DFT results

## schiavinatoite (NbBO4)
the study of doping limits (r2SCAN, against HSE06's band edges) results
p-type doping limit above the valence-band top: 0.99 eV
n-type doping limit below the conduction-band bottom: -0.74 eV

## hexagonal Hf5Ge3B (space group P6_3/mcm)
r2SCAN meta-GGA results
elongation of the equilibrium shape: 1.12
flatness of the equilibrium shape: 1
share of the equilibrium shape on its main form of face: 48.1 %
mean surface energy of the equilibrium shape: 1.88 J/m²
formation energy of a 5 nm particle: -0.542 eV per atom
sphericity of the equilibrium shape: 0.94

## tetragonal BaLa2In2O7 (space group P4_2/mnm)
HSE06 hybrid DFT results
calculated least direct gap: 4.09 eV
calculated band gap with spin-orbit coupling: 4.08 eV

## YFe5Al7 (space group Imm2)
r2SCAN meta-GGA results
largest atomic moment: 2.69 μB
magnetisation: 0.65 T
size of the spin polarisation at Fermi level: 23 %
lead of parallel spins over the best other order: 15 meV per magnetic atom
expt.: YFe5Al7 (I4/mmm): saturation moment per atom = 0.446 μB (iron magnetization per formula unit)

## orthorhombic Ba3In2Sn3 (space group Cmcm)
r2SCAN+rVV10 results
volume: 35.4 Å³/atom

## trigonal Lu8Y7GaO24(01-12) (space group P-3m1)
r2SCAN meta-GGA results
surface energy: 1.83 J/m2

## YAuTe2 (space group P-421m), (001) surface
r2SCAN meta-GGA results
surface energy: 0.27 J/m2

## orthorhombic YNiC2 (space group Amm2)
r2SCAN meta-GGA results
density: 5.88 g/cm³
energy above competing phases: -67 meV/atom
cohesive energy: 6.44 eV/atom
states at Fermi level: 0.27 per eV per atom

## LaBiO3 (space group R3c), (11-26) surface
r2SCAN meta-GGA results
surface energy: 0.71 J/m2

## hexagonal Mn3Ni(20-21) (space group P6_3/mmc)
r2SCAN meta-GGA results
surface energy: 1.73 J/m2

## hexagonal TaCoIr (space group P6_3/mmc)
r2SCAN meta-GGA results
volume: 13.9 Å³/atom

## triclinic Ag2InAlSeS3 (space group P1)
r2SCAN meta-GGA results
density: 4.68 g/cm³
energy above competing phases: 20 meV/atom
cohesive energy: 3.60 eV/atom